First-principles data

When the (1 1 1) face of L12 titanium trialuminide (film thickness 4.6 Å) is calculated with LDA (VWN), the density of states within about 0.2 eV of the Fermi level is 1.019 states/eV per atom.
We ran r2SCAN on the (1 1 0) face of ScHfCo2 (P4/mmm, tetragonal) (film thickness 6.6 Å) and found that its net moment is 0.32 μB/atom.
When Ba2Cu2BiS5 (C2/m, monoclinic) is calculated with PET-MAD-S 1.6 (machine-learned potential), the lowest optical phonon at the zone centre (negative if imaginary) is 50.38 cm⁻¹.
When ordered Rb2Se0.25S0.25Te0.5 (P2/m, monoclinic) is calculated with r2SCAN (remark: doubtful), the hole mass (harmonic mean over directions) is 2.756 m_e.
We ran HSE06 on the (0 0 1) face of beryllium diphosphide (P4_12_12, tetragonal) (film thickness 17.0 Å) and found that its theoretical band gap is 2.07 eV.
When ordered Hf1.5Zr0.5Rh (P4/mmm, tetragonal) is calculated with PET-OMAD-S (machine-learned potential), the volume is 18.4 Å³/atom.
We ran r2SCAN on lead replacing indium (Pb_In) in SrInB2O6 (R-3, rhombohedral) (substituted fraction x = 1/4) and found that its lattice constant a is 5.012 Å, its lattice constant c is 17.29 Å, its mean distance from the doped site to its 6 nearest neighbours is 2.166 Å and its change in volume per atom is 0.314 %.
We ran optB88-vdW on the (0 0 1) face of WIrCo2 (Cmcm, orthorhombic) (film thickness 8.3 Å) and found that its net moment is 0.31 μB/atom.
We ran PBEsol on the (10-10) face of AgIn (P6/mmm, hexagonal) (film thickness 8.2 Å) and found that its theoretical band gap is 0.00 eV.
When MgZn2Te3 (Cc, monoclinic) is calculated with HSE06, the theoretical band gap is 2.47 eV.
We ran HSEsol+SOC on the (11-20) face of MgScAu2Si2 (P-6m2, hexagonal) (film thickness 4.2 Å) (remark: doubtful: it includes the strain energy of another functional's geometry) and found that its surface energy is 1.54 J/m2.
When Tl substituting for Al (site 2 of 4) in Sr3MgAl8 (R3m) (1 in 32) is calculated with OFR2, the density of states within about 0.4 eV of the Fermi level is 0.540 states/eV per atom.
We ran HSE06 on Ca3LaNi8 (R3m, rhombohedral) and found that its density of states within about 0.4 eV of the Fermi level is 0.478 states/eV per atom.
When indium replacing zinc (In_Zn) in Cu2ZnSiSSe3 (Cm, monoclinic) (substituted fraction x = 1/4) is calculated with BLYP (remark: doubtful: it includes the strain energy of another functional's geometry), the substitution energy is 0.97 eV.
We ran BLYP on Cd4HgS2Se3 (R3m) (remark: doubtful: the gap is so narrow that the bands may be inverted) and found that its hole mass (harmonic mean over directions) is 0.126 m_e.
When Na2HgSnSe4 (I-4) is calculated with HSE06, the mean electron mass is 0.24 m_e.
When the (010) surface of RuPtO4 (P21/c) (4.5 Å film) is calculated with MACE-MPA-0 (machine-learned potential), the surface energy is 1.19 J/m2.
We ran r2SCAN on Ag3AuCu2Ga4 (Amm2, orthorhombic) (remark: doubtful: the cell and its end members may not have kept one structure) and found that its energy of mixing from Ag2CuGa2 and Au2CuGa2 in the I4mm structure is -6.618 meV/atom.
When ruthenium replacing palladium (Ru_Pd) in palladium diselenide (Pbca, orthorhombic) (substituted fraction x = 1/8) is calculated with PBEsol, the substitution energy is -0.36 eV.
When the (11-20) face of Ir3Zn (P-6m2, hexagonal) (film thickness 5.4 Å) is calculated with MVS, the work function is 4.52 eV.
We ran PBEsol on the (10-10) face of ZrTi5 (P-62m, hexagonal) (film thickness 8.9 Å) and found that its work function is 3.28 eV.
When antimony replacing tellurium (Sb_Te) (site 2 of 4) in AuGa5Te8 (C2, monoclinic) (substituted fraction x = 1/16) is calculated with PET-MAD-S 1.6+D3(BJ) (machine-learned potential), the substitution energy is 0.89 eV.
When a neutral vacancy on the aluminum sublattice (V_Al) (site 4 of 4) in Ca3LaAl8 (R3m, rhombohedral) (48-atom cell, chemical potentials of the pure elements) is calculated with r2SCAN, the defect formation energy is 1.48 eV.
We ran LDA on the (1 1 0) face of CsVSe3 (C222_1, orthorhombic) (film thickness 12.9 Å) (remark: doubtful: it includes the strain energy of another functional's geometry) and found that its surface energy is 0.20 J/m2.